DFT results

HSE06 with spin-orbit coupling gives Rb2LiScSb2 (rubidium lithium scandium antimonide) in P-4m2 an offset of the lowest direct bandgap above the fundamental bandgap (HSE06 hybrid functional with spin–orbit interaction) of 0.30 eV and a SOC-induced band gap narrowing (HSE06) of 0.11 eV.

HSE06 with spin-orbit coupling gives PtS in P42/mmc an offset of the lowest direct bandgap above the fundamental bandgap (HSE06 hybrid functional with spin–orbit interaction) of 0.21 eV and a SOC-induced band gap narrowing (HSE06) of 0.18 eV.

HSE06 with spin-orbit coupling predicts that Na5BiS4 (sodium bismuth sulfide) in Immm has an offset of the lowest direct bandgap above the fundamental bandgap (HSE06 hybrid functional with spin–orbit interaction) of 0.20 eV and a SOC-induced band gap narrowing (HSE06) of 0.40 eV.

HSE06 with spin-orbit coupling predicts that HgAs2O6 in P-31m has an offset of the lowest direct bandgap above the fundamental bandgap (HSE06 hybrid functional with spin–orbit interaction) of 0.87 eV and a SOC-induced band gap narrowing (HSE06) of 0.06 eV.

HSE06 with spin-orbit coupling predicts that cubic PbTiO3 in Pm-3m has an offset of the lowest direct bandgap above the fundamental bandgap (HSE06 hybrid functional with spin–orbit interaction) of 0.03 eV and a SOC-induced band gap narrowing (HSE06) of 0.04 eV.

HSE06 with spin-orbit coupling predicts that ZnAl2Se4 (zinc aluminum selenide) in Fd-3m has an offset of the lowest direct bandgap above the fundamental bandgap (HSE06 hybrid functional with spin–orbit interaction) of 0.00 eV and a SOC-induced band gap narrowing (HSE06) of 0.11 eV.

HSE06 with spin-orbit coupling gives Ba2CdWO6 (barium cadmium tungsten oxide) in R-3 an offset of the lowest direct bandgap above the fundamental bandgap (HSE06 hybrid functional with spin–orbit interaction) of 0.17 eV and a SOC-induced band gap narrowing (HSE06) of 0.11 eV.

HSE06 with spin-orbit coupling gives PbCu2S2 (lead copper sulfide) in I4/mmm an offset of the lowest direct bandgap above the fundamental bandgap (HSE06 hybrid functional with spin–orbit interaction) of 0.29 eV and a SOC-induced band gap narrowing (HSE06) of 0.36 eV.